Calculated properties

Crystal	Theory	Result
Ga jump along the O-Si⁴⁺-O unit at site 4, with Si-O-Si bond angles of 125° and 131°, in model B of the SiO2/Si(001) interface	PET-MAD (a learned potential)	ΔEf referenced to the same atom in the Si crystal 2.31 eV; total-energy change for the migration step 1.07 eV
As hopping along Si¹⁺-Si¹⁺-O at a Si(111)/SiO2 interface, model A (entry 35: Si-Si 2.37 Å, Si-O-Si 139°) at +0.4% strain	PET-MAD (a learned potential)	ΔEf referenced to the same atom in the Si crystal 1.98 eV; total-energy change for the migration step 2.53 eV
Mo Σ5(310) GB with two S interstitials (sites 1 and 3)	PET-MAD (a learned potential)	segregation energy per defect -2.13 eV; grain boundary energy -2.70 J/m²; excess free volume 1.78 Å
oxidative addition of the H3C–SiH3 bond to CHI	OrbMol (a learned potential, on PBE0 structures)	insertion barrier relative to separated reactants 9.16 kJ mol⁻¹; ΔE_rxn -368.80 kJ mol⁻¹; S–T gap of the attacking species 11.09 kJ mol⁻¹
oxygen on Hf(0001) at +1.5% strain	PET-MAD (a learned potential)	ΔE_ads(O, θ = 1/4 ML) -7.46 eV; adsorption energy of oxygen on increasing the coverage from 1/4 to 1/2 ML -7.04 eV; E_ads(O) from 1/2 to 1 ML -6.54 eV; O–surface stretching frequency at 1/4 ML 464 1/cm
O/Mo(110) (20 L O2 at 450 K)	kinetic Monte Carlo on the mean of r2SCAN and BEEF-vdW	O coverage 0.64 ML
sample 24 of the contact of amorphous Ti0.50Si0.50 on silicon with Si replaced by In at plane 2, site 4 (4 Si neighbours)	r2SCAN (VASP, relaxed)	energy of segregation from the bulk -0.64 eV; electron barrier height shift 0.399 eV; change in volume relative to the undoped structure 6.66 Å^3
molecule with the structural formula H2(HO)Si-OH	MP2 (Psi4)	Si–O BDE 5.841 eV; energy change on reaction with one fluorine atom -1.183 eV